Simulation summary

formula & system & theory & remark & in-plane 2D polarization [pC/m] & effective charge of a metal atom over its polar displacement [e] \\
\hline
monolayer SnTe in the SnS structure & ε_zigzag = +2%, armchair axis fixed, relaxed from a polar configuration & HSE06 on r²SCAN+rVV10 geometries & not checked against measurements & 222 & 5.9 \\